DFT results

At the r2SCAN+rVV10 level, one HF molecule in amorphous SiOₓ with x = 1.75 (modelled as Si40O70) (at one cell's lowest site, centred 2.57 Å from the nearest atom of the undisturbed glass, closest contact H to O 1.64 Å, at rest) (remark: the glass is a bond-switching model) shows an overall charge on the molecule by Bader partitioning of -0.05 e, a bond length r of the molecule of 0.960 Å, a max. glass-atom displacement of 0.14 Å and a host strain energy of 0.09 eV. At the r2SCAN+rVV10 level, one HCl molecule in amorphous SiO2 of ordinary density, built by bond switching (at one cell's bottleneck, in a ring of 7 Si and 7 O atoms, centred 2.36 Å from the nearest atom of the undisturbed glass, closest contact H to O 1.47 Å, at the transition state) (remark: the glass is a bond-switching model) shows an overall charge on the molecule by Bader partitioning of -0.04 e, a bond length r of the molecule of 1.316 Å, a max. glass-atom displacement of 0.41 Å and a host strain energy of 0.57 eV. At the r2SCAN+rVV10 level, one triplet O2 molecule in ZrO$_2$ in non-crystalline form (transition state with closest guest–host pair O···Zr at 2.18 Å, in one cell's bottleneck centred 0.95 Å from the nearest atom of the glass without the guest) (remark: a learned potential made the glass; bonds of the glass change; the search can miss sites where the gas takes an electron or reacts; for the intact gas, which may also react with the glass; the gas reacts beyond the saddle; a structure isn't fully relaxed; the gas is partly an ion, which semilocal DFT favours; some of the gas's spin passes to the glass; the top is approximate, as no saddle converged) shows an overall charge on the molecule by Bader partitioning of -0.92 e, a fraction of the gas-phase spin moment remaining localized on the molecule of 0.38, a bond length r of the molecule of 1.379 Å, a max. glass-atom displacement of 2.03 Å and a host strain energy of 4.14 eV. According to r2SCAN+rVV10, one triplet O2 molecule in amorphous Al2O3 (at one cell's lowest site, centred 2.36 Å from the nearest atom of the undisturbed glass, closest contact O to Al 2.37 Å, at rest) (remark: a learned potential made the glass; the search can miss sites where the gas takes an electron or reacts) has an overall charge on the molecule by Bader partitioning of -0.15 e, a fraction of the gas-phase spin moment remaining localized on the molecule of 0.94, a bond length r of the molecule of 1.226 Å, a max. glass-atom displacement of 0.18 Å and a host strain energy of 0.17 eV. At the r2SCAN+rVV10 level, one N2 molecule in Nb$_2$O$_5$ in non-crystalline form (at one cell's bottleneck, in a ring of 7 Nb and 7 O atoms, centred 2 Å from the nearest atom of the undisturbed glass, closest contact N to O 2.38 Å, at the transition state) (remark: a learned potential made the glass; bonds of the glass change; a lower path may be missing) shows an overall charge on the molecule by Bader partitioning of -0.07 e, a bond length r of the molecule of 1.114 Å, a max. glass-atom displacement of 1.25 Å, a host strain energy of 1.54 eV and a residual strain energy after gas removal of 0.12 eV. According to r2SCAN+rVV10, one N2 molecule in Na$_2$Si$_2$O$_5$ in non-crystalline form (at rest in the lowest-energy site of one cell, centered 1.07 Å from the nearest atom of the pristine glass, shortest contact N–Na 2.51 Å) (remark: a learned potential made the glass; bonds of the glass change) has an overall charge on the molecule by Bader partitioning of -0.08 e, a bond length r of the molecule of 1.113 Å, a max. glass-atom displacement of 2.49 Å, a host strain energy of 0.22 eV and a residual strain energy after gas removal of 0.04 eV. At the r2SCAN+rVV10 level, one N2 molecule in As$_2$Se$_3$ in non-crystalline form (at rest in the lowest-energy site of one cell, centered 2.93 Å from the nearest atom of the pristine glass, shortest contact N–Se 3.33 Å) (remark: a learned potential made the glass) shows an overall charge on the molecule by Bader partitioning of -0.04 e, a bond length r of the molecule of 1.113 Å, a max. glass-atom displacement of 2.71 Å, a host strain energy of 0.11 eV and a residual strain energy after gas removal of 0.07 eV. At the r2SCAN+rVV10 level, one CH4 molecule in GeSe$_2$ in non-crystalline form (transition state with closest guest–host pair H···Se at 2.77 Å, in one cell's bottleneck centred 2.25 Å from the nearest atom of the glass without the guest) (remark: a learned potential made the glass) shows an overall charge on the molecule by Bader partitioning of -0.04 e, a max. bond length (molecule) of 1.091 Å, a max. glass-atom displacement of 1.38 Å and a host strain energy of 0.65 eV.